With DFT-r2SCAN, we obtain for potassium metatitanate (K2TiO3) (Cmcm, No. 63) a rigidity modulus of 28 GPa and a Young's modulus (Y) of 73 GPa.
With DFT-r2SCAN, we obtain for Pt3PdBa4Si4 (P1, No. 1) a rigidity modulus of 22 GPa and a Young's modulus (Y) of 57 GPa.
With DFT-r2SCAN, we obtain for Nb4N5 (P-4m2, No. 115) a rigidity modulus of 160 GPa and a Young's modulus (Y) of 404 GPa.
Calculations on Pd3Ni2Te5Se5 (Cm, No. 8) with r2SCAN+rVV10 yield a rigidity modulus of 27 GPa and a Young's modulus (Y) of 71 GPa.
Calculations on Hf5Sr4N9 (P21/m, No. 11) with DFT-r2SCAN yield a rigidity modulus of 118 GPa and a Young's modulus (Y) of 283 GPa.
With DFT-r2SCAN, we obtain for In2Ca8O11 (C2/m, No. 12) a rigidity modulus of 68 GPa and a Young's modulus (Y) of 172 GPa.
With DFT-r2SCAN, we obtain for AlSc8 (Cmcm, No. 63) a rigidity modulus of 35 GPa and a Young's modulus (Y) of 87 GPa.
With DFT-r2SCAN, we obtain for AuNb2TaC2S (R3m, No. 160) a rigidity modulus of 86 GPa and a Young's modulus (Y) of 224 GPa.
Calculations on CaC2 (P-3m1) with r2SCAN+rVV10 yield a rigidity modulus of 49 GPa and a Young's modulus (Y) of 120 GPa.
With DFT-r2SCAN, we obtain for SnRu3Mn2 (P-3m1, No. 164) a rigidity modulus of 105 GPa and a Young's modulus (Y) of 268 GPa.
Calculations on CaSr2F6 (I4/mmm, No. 139) with r2SCAN+rVV10 yield a rigidity modulus of 38 GPa and a Young's modulus (Y) of 98 GPa.
Calculations on orthorhombic ZnGeN2 (Pna21) with DFT-r2SCAN yield a rigidity modulus of 104 GPa and a Young's modulus (Y) of 262 GPa.
Calculations on CuBS2 (Pna21, No. 33) with DFT-r2SCAN yield a rigidity modulus of 67 GPa and a Young's modulus (Y) of 170 GPa.
With DFT-r2SCAN, we obtain for Al8IrNi8Si2 (R3m, No. 160) a rigidity modulus of 79 GPa and a Young's modulus (Y) of 207 GPa.
Calculations on Ag2Pt (Cmcm, No. 63) with r2SCAN+rVV10 yield a rigidity modulus of 47 GPa and a Young's modulus (Y) of 128 GPa.
With DFT-r2SCAN, we obtain for TaHf3C4 (R-3m, No. 166) a rigidity modulus of 213 GPa and a Young's modulus (Y) of 504 GPa.
With DFT-r2SCAN, we obtain for SmCo2P2 (P4/nmm) a rigidity modulus of 93 GPa and a Young's modulus (Y) of 234 GPa.
With DFT-r2SCAN, we obtain for HoRbO2 (R-3m, No. 166) a rigidity modulus of 54 GPa and a Young's modulus (Y) of 136 GPa.
Calculations on LiCo15Te8O24F16 (P1, No. 1) with r2SCAN+U yield a rigidity modulus of 43 GPa and a Young's modulus (Y) of 109 GPa.
Calculations on Hf4Ca3SrO12 (R3c, No. 161) with DFT-r2SCAN yield a rigidity modulus of 88 GPa and a Young's modulus (Y) of 223 GPa.
Calculations on La2ScTiGe2 (Immm) with DFT-r2SCAN yield a rigidity modulus of 39 GPa and a Young's modulus (Y) of 99 GPa.
With r2SCAN+rVV10, we obtain for Sn5Nb3Cs (P6/mmm, No. 191) a rigidity modulus of 53 GPa and a Young's modulus (Y) of 131 GPa.
With r2SCAN+rVV10, we obtain for InAg3F6 (R-3, No. 148) a rigidity modulus of 11 GPa and a Young's modulus (Y) of 29 GPa.
Calculations on D024 Pd3Zr (P63/mmc, No. 194) with DFT-r2SCAN yield a rigidity modulus of 85 GPa and a Young's modulus (Y) of 221 GPa.